Computed values

With HSE06 on r²SCAN geometries, we obtain for a Zn atom (bonded to 4 O at 1.95 to 2.00 Å) in amorphous InGaZnO₄ with a low mass density of 5.53 g cm⁻³ (quenched sample no. 1, free of defects) (remark: such values missed their lab check; a learned potential made the glass) a quadrupole coupling C_Q of ⁶⁷Zn of -16.2 MHz.